First-principles data

Task: estimate the DFT (r2SCAN) result for ordered In0.5Al0.5P0.25Sb0.75 [P3m1] (at the lattice parameters of In2Ga2PSb3).
Answer: mean distance to the nearest neighbour 2.602 Å and mean distance from the Al site to its 4 nearest neighbours 2.633 Å

Task: estimate the r²SCANh result for Cd3HgS2Se2 [R3m] (+2% biaxial strain in the (10-10) plane).
Answer: calculated band gap 1.01 eV

Task: estimate the PET-OMat-S (machine-learned potential) result for MgHfIrAl [F-43m].
Answer: shear modulus (Hill average) 62.86 GPa, Young's modulus (Hill average) 165.1 GPa, elastic constant C11 189.6 GPa, elastic constant C12 126.6 GPa, elastic constant C44 99.54 GPa and Poisson's ratio (Hill average) 0.314

Q: What does DFT (LDA) give for Zr4Ge2CN [P-3m1]?
A: The volume is 15.5 Å³ per atom.